We ran r2SCAN+rVV10 on the reaction Ta-O + H2 → Ta-H + H-O of one molecule with one Ta-O bond in Ta2O5 in the amorphous state (at one 1.92 Å bond picked for a low transition state, with the attacked Ta bonded to 5 O, and the leaving O to 2 Ta at an angle of 132° to the bond, at the transition state) (remark: a learned potential made the glass; reducing the cations instead may be far more favourable; the attacked bond doesn't fully break) and found that its Bader charge on the attacked Ta atom is 2.89 e, its net Bader charge on the departing O is -1.19 e, its Bader charge on the attacking H atom of the molecule is -0.33 e and its AIM charge on the hydrogen atom being transferred is 0.42 e.